Computed values

DD-RSH-CAM predicts that Ca4SSe3 (Cmmm) (-2.4% biaxial strain in the (001) plane) has a calculated lowest direct bandgap of 3.462 eV.

r2SCAN predicts that Ga2AlNP2 (I-4m2) ((001) biaxial strain, ε = -2.4%) has a calculated E_g of 0.81 eV.

PBEsol gives iron cobalt boride (FeCoB2) (Imm2) a ΔH_f of -0.26 eV atom⁻¹.

optB88-vdW gives Ge7S2Se2Te3 (C2/m) a ΔH_f of -0.24 eV atom⁻¹.

PBEsol gives ordered YSb0.75As0.25 (Pm-3m) a calculated E_g of 0.00 eV.

r2SCAN+rVV10 predicts that FeAs2O (Pmc21) has a hole eff. mass (directional harmonic avg.) of 3.987 m_0 and a largest on-site spin moment of 3.179 μ_B.

PBEsol predicts that CoPt2Pd2 intermetallic (I4mm) (in the unit cell of CoPt2Ni2) has an average DOS within approximately ±0.2 eV of the Fermi level of 1.274 states/eV per atom, a spin polarisation in the vicinity of the Fermi level of -9.35 % and a largest on-site spin moment of 1.777 μ_B.

PBEsol gives MgCdSSe (P3m1) (under an applied pressure of 1 GPa) a lowest zone-center optical phonon frequency (negative if imaginary) of 25.79 cm^-1.